Task: estimate the HSE06 + SOC result for electrons in vacancy-ordered double perovskite Rb2TeBr6 (Fm-3m).
Answer: thermopower at 300 K for a doping level of 1e+18 cm⁻³ -495 μV K⁻¹, thermopower at 300 K for a doping level of 1e+19 cm⁻³ -299 μV K⁻¹, thermopower at 300 K for a doping level of 1e+20 cm⁻³ -125 μV K⁻¹ and thermopower at 300 K for a doping level of 1e+21 cm⁻³ -32 μV K⁻¹

Task: estimate the r²SCAN + SOC result for conduction electrons in itsiite (Ba2CaSi4B2O14).
Answer: thermopower at 300 K for a doping level of 1e+18 cm⁻³ -416 μV K⁻¹, thermopower at 300 K for a doping level of 1e+19 cm⁻³ -224 μV K⁻¹ and thermopower at 300 K for a doping level of 1e+20 cm⁻³ -75 μV K⁻¹